{"compound": "4H-silicon carbide", "system": "pair made of interstitial carbon and the nitrogen interstitial, 4H polytype, charge -1, C1 symmetry, local vibrational mode: the 7th highest of 7, mostly of atoms other than the defect's N and C, in a phonon gap", "method": "DFT (r2SCAN)", "share of the mode's kinetic energy (on a nearby C)": 0.36, "share of the mode's kinetic energy (on a C 1.51 Å from the defect's C)": 0.17, "share of the mode's kinetic energy (on a Si 1.93 Å from the defect's C)": 0.15, "share of the mode's kinetic energy (on the defect's C)": 0.05, "share of the mode's kinetic energy (on a C 1.45 Å from the defect's N)": 0.02}
{"compound": "cubic ZnTe (zinc telluride)", "space_group": "F-43m", "system": "pair made of a nitrogen-for-tellurium substitution and the hydrogen interstitial, charge 0, C3v symmetry, local vibrational mode: the 2nd highest of 5, a bend or wag of H across its bond to N, 2-fold degenerate", "method": "DFT (r2SCAN)", "share of the mode's kinetic energy (on the defect's H)": 0.92, "share of the mode's kinetic energy (on the defect's N)": 0.08}
{"compound": "HfO2", "space_group": "Pca21", "system": "Si on Hf's site next to interstitial H, charge -1, C1 symmetry, local vibrational mode: the 2nd highest of 6, a bend or wag of H across its bond to Si", "method": "DFT (r2SCAN)", "share of the mode's kinetic energy (on the defect's H)": 0.83, "share of the mode's kinetic energy (on an O 1.64 Å from the defect's Si)": 0.07, "share of the mode's kinetic energy (on an O 1.67 Å from the defect's Si)": 0.05}
{"compound": "β-gallium oxide", "system": "pair made of a gallium-site vacancy and the hydrogen interstitial, charge -2, at a 4-fold site of Ga, 4-fold site of Ga and a 4-fold site of Ga, C1 symmetry, local vibrational mode: the highest of 2, mainly a stretch of O-H", "method": "DFT (r2SCAN)", "share of the mode's kinetic energy (on the defect's H)": 0.94, "share of the mode's kinetic energy (on an O 0.97 Å from the defect's H)": 0.06}
{"compound": "alpha-quartz silica", "system": "pair made of a phosphorus-for-silicon substitution and a sulfur-for-oxygen substitution, charge -1, C1 symmetry, local vibrational mode: the highest of 2 found about its light atoms, mostly of atoms other than the defect's P, in a phonon gap", "method": "DFT (r2SCAN)", "remark": "further local modes may be missing", "share of the mode's kinetic energy (on an O 1.65 Å from the defect's P)": 0.35, "share of the mode's kinetic energy (on an O 1.64 Å from the defect's P)": 0.31, "share of the mode's kinetic energy (on a nearby Si, the higher in share of 2 such)": 0.13, "share of the mode's kinetic energy (on a nearby Si, the lower in share of 2 such)": 0.10, "share of the mode's kinetic energy (on the defect's P)": 0.02}
{"compound": "silicon-I", "system": "pair made of the carbon interstitial and the nitrogen interstitial, charge -1, Cs symmetry, local vibrational mode: the highest of 6, mainly a stretch of Si-C", "method": "DFT (r2SCAN)", "share of the mode's kinetic energy (on the defect's C)": 0.78, "share of the mode's kinetic energy (on the defect's N)": 0.11, "share of the mode's kinetic energy (on a Si 1.77 Å from the defect's C)": 0.07, "share of the mode's kinetic energy (on a Si 1.77 Å from the defect's N)": 0.02, "angle of the motion from a ⟨111⟩ direction (for the defect's C) [degrees]": 16}
{"compound": "β-Si3N4", "space_group": "P63/m", "system": "Ti on Si's site next to interstitial H, charge -2, Cs symmetry, local vibrational mode: the 3rd highest of 7", "method": "DFT (r2SCAN)", "share of the mode's kinetic energy (on the defect's H)": 0.94, "share of the mode's kinetic energy (on an N 2.12 Å from the defect's H)": 0.03, "angle of the motion from the c axis (for the defect's H) [degrees]": 89}
{"compound": "wurtzite gallium nitride", "system": "nitrogen-on-gallium antisite, charge 0, C3v symmetry, local vibrational mode: the highest of 4 found about its light atoms", "method": "DFT (r2SCAN)", "remark": "the structure may be metastable in r2SCAN; further local modes may be missing; may depend on the cell's size and k-points; may lie within the host's longitudinal optical band", "share of the mode's kinetic energy (on the defect's N)": 0.29, "share of the mode's kinetic energy (on a nearby N)": 0.21, "share of the mode's kinetic energy (on an N 1.55 Å from the defect's N, the highest in share of 3 such)": 0.15, "share of the mode's kinetic energy (on an N 1.55 Å from the defect's N, the 2nd highest in share of 3 such)": 0.15, "share of the mode's kinetic energy (on an N 1.55 Å from the defect's N, the 3rd highest in share of 3 such)": 0.14, "angle of the motion from the c axis (for the defect's N) [degrees]": 2}
{"compound": "bixbyite indium oxide", "system": "pair made of a hafnium-for-indium substitution and interstitial oxygen, charge +1, C1 symmetry, local vibrational mode: the 2nd highest of 2, an asymmetric Hf-O-In stretch", "method": "DFT (r2SCAN)", "remark": "may lie within the host's longitudinal optical band", "share of the mode's kinetic energy (on the defect's O)": 0.40, "share of the mode's kinetic energy (on a nearby O)": 0.21, "share of the mode's kinetic energy (on an O 1.48 Å from the defect's O)": 0.06, "angle of the motion from a ⟨111⟩ direction (for the defect's O) [degrees]": 16}
{"compound": "wurtzite ZnO", "space_group": "P63mc", "system": "Cu on Zn's site next to interstitial H, charge +1, Cs symmetry, local vibrational mode: the 2nd highest of 4, a bend or wag of H across its bond to O", "method": "DFT (r2SCAN)", "share of the mode's kinetic energy (on the defect's H)": 0.87, "share of the mode's kinetic energy (on an O 0.97 Å from the defect's H)": 0.08, "angle of the motion from the c axis (for the defect's H) [degrees]": 79}
{"compound": "α-alumina", "space_group": "R-3c", "system": "pair made of a carbon-for-aluminum substitution and a zinc-for-aluminum substitution, charge 0, C1 symmetry, local vibrational mode: the 2nd highest of 3", "method": "DFT (r2SCAN)", "share of the mode's kinetic energy (on the defect's C)": 0.74, "share of the mode's kinetic energy (on an O 1.30 Å from the defect's C)": 0.11, "share of the mode's kinetic energy (on an O 1.32 Å from the defect's C)": 0.09, "share of the mode's kinetic energy (on an O 1.27 Å from the defect's C)": 0.03, "angle of the motion from the c axis (for the defect's C) [degrees]": 89}
{"compound": "zinc-blende Si0.5Ge0.5", "system": "carbon interstitial, an ordered alloy, charge +1, C2v symmetry, local vibrational mode: the highest of 4", "method": "DFT (r2SCAN)", "share of the mode's kinetic energy (on the defect's C)": 0.82, "share of the mode's kinetic energy (on a Si 1.84 Å from the defect's C, the higher in share of 2 such)": 0.09, "share of the mode's kinetic energy (on a Si 1.84 Å from the defect's C, the lower in share of 2 such)": 0.09, "angle of the motion from a ⟨110⟩ direction (for the defect's C) [degrees]": 0}
{"compound": "monoclinic InGaZnO4 (IGZO)", "space_group": "P2/m", "system": "pair made of the hydrogen interstitial and interstitial oxygen, Ga and Zn ordered in rows, charge -1, C1 but nearly Cs symmetry, local vibrational mode: the 4th highest of 4 found about its light atoms", "method": "DFT (r2SCAN)", "remark": "the defect has a further local mode, which wasn't calculated", "share of the mode's kinetic energy (on an O 2.36 Å from the defect's O, the higher in share of 2 such)": 0.55, "share of the mode's kinetic energy (on the defect's H)": 0.17, "share of the mode's kinetic energy (on an O 2.36 Å from the defect's O, the lower in share of 2 such)": 0.10, "share of the mode's kinetic energy (on the defect's O)": 0.06}
{"compound": "zinc-blende ZnS", "space_group": "F-43m", "system": "pair made of a sodium-for-zinc substitution and the hydrogen interstitial, charge 0, C3v symmetry, local vibrational mode: the 5th highest of 8, 2-fold degenerate, in a phonon gap", "method": "DFT (r2SCAN)", "share of the mode's kinetic energy (on a Zn 2.81 Å from the defect's Na, the 3rd highest in share of 3 such)": 0.04}
{"compound": "zinc-blende aluminum arsenide", "space_group": "F-43m", "system": "pair made of an oxygen-for-arsenic substitution and the hydrogen interstitial, charge 0, Cs symmetry, local vibrational mode: the 9th highest of 10 found about its light atoms, in a phonon gap", "method": "DFT (r2SCAN)", "remark": "further local modes may be missing", "share of the mode's kinetic energy (on a nearby As, the 3rd highest in share of 3 such)": 0.03}
{"compound": "C", "space_group": "Fd-3m", "system": "As on C's site next to interstitial C, charge 0, Cs symmetry, local vibrational mode: the highest of 4 found about its light atoms, mainly a stretch of C-C", "method": "DFT (r2SCAN)", "remark": "the defect's name may not fit its relaxed structure; the defect has a further local mode, which wasn't calculated", "share of the mode's kinetic energy (on a C 1.33 Å from the defect's C)": 0.54, "share of the mode's kinetic energy (on the defect's C)": 0.38, "share of the mode's kinetic energy (on a nearby C)": 0.07, "angle of the motion from a ⟨100⟩ direction (for the defect's C) [degrees]": 11}
{"compound": "MgO", "space_group": "Fm-3m", "system": "B on Mg's site next to interstitial H, charge +2, Cs symmetry, local vibrational mode: the 5th highest of 7, mostly of atoms other than the defect's H and B", "method": "DFT (r2SCAN)", "share of the mode's kinetic energy (on an O 1.40 Å from the defect's B, the highest in share of 3 such)": 0.32, "share of the mode's kinetic energy (on an O 1.40 Å from the defect's B, the 2nd highest in share of 3 such)": 0.31, "share of the mode's kinetic energy (on an O 1.40 Å from the defect's B, the 3rd highest in share of 3 such)": 0.31, "share of the mode's kinetic energy (on the defect's H)": 0.02}
{"compound": "CuAu-I ordered In0.5Ga0.5As", "space_group": "P-4m2", "system": "hydrogen interstitial, In and Ga in alternate (001) planes (the real alloy is mostly random), charge +1, Cs symmetry, local vibrational mode: the 3rd highest of 3, a bend or wag of H across its bond to As", "method": "DFT (r2SCAN)", "remark": "less sure, as it changed much in a smaller cell", "share of the mode's kinetic energy (on the defect's H)": 0.94, "share of the mode's kinetic energy (on an As 1.54 Å from the defect's H)": 0.03, "angle of the motion from the c axis (for the defect's H) [degrees]": 90}
{"compound": "zinc-blende indium phosphide", "space_group": "F-43m", "system": "hydrogen interstitial, charge +1, C3v symmetry, local vibrational mode: the highest of 4 found about its light atoms, mainly a stretch of P-H", "method": "DFT (r2SCAN)", "remark": "further local modes may be missing", "share of the mode's kinetic energy (on the defect's H)": 0.97, "share of the mode's kinetic energy (on a P 1.42 Å from the defect's H)": 0.03, "angle of the motion from a ⟨111⟩ direction (for the defect's H) [degrees]": 0}
{"compound": "monoclinic zirconia", "space_group": "P21/c", "system": "nitrogen interstitial, charge -1, at a 3-fold site of O, C1 symmetry, local vibrational mode: the only one, mainly a stretch of O-N", "method": "DFT (r2SCAN)", "remark": "the structure may be metastable in r2SCAN", "share of the mode's kinetic energy (on the defect's N)": 0.52, "share of the mode's kinetic energy (on an O 1.49 Å from the defect's N)": 0.46}
{"compound": "sinoite (disilicon dinitride oxide)", "system": "pair made of a fluorine-for-oxygen substitution and the hydrogen interstitial, charge -2, C1 symmetry, local vibrational mode: the only one, mainly a stretch of Si-H", "method": "DFT (r2SCAN)", "remark": "the structure may be metastable in r2SCAN", "share of the mode's kinetic energy (on the defect's H)": 0.97, "share of the mode's kinetic energy (on a Si 1.56 Å from the defect's H)": 0.02}
{"compound": "zinc-blende GaAs", "space_group": "F-43m", "system": "C on As's site next to interstitial H, charge 0, C3v symmetry, local vibrational mode: the 3rd highest of 4, 2-fold degenerate", "method": "DFT (r2SCAN)", "share of the mode's kinetic energy (on the defect's C)": 0.73, "share of the mode's kinetic energy (on the defect's H)": 0.18, "share of the mode's kinetic energy (on a Ga 2.04 Å from the defect's C, the highest in share of 3 such)": 0.03, "share of the mode's kinetic energy (on a Ga 2.04 Å from the defect's C, the 2nd highest in share of 3 such)": 0.03, "share of the mode's kinetic energy (on a Ga 2.04 Å from the defect's C, the 3rd highest in share of 3 such)": 0.03}